First-principles data

compound & symmetry & functional & result \\
\hline
Sb3NF6 & Pbcm & r2SCAN+rVV10 & V/N 15.3 Å^3/atom \\
fluorite-type MnF2 (1 1 1) & - & the study of adsorption in HSE06 (starting from r2SCAN's structures) & ΔE_ads(CO) at the HSE06 level -0.20 eV \\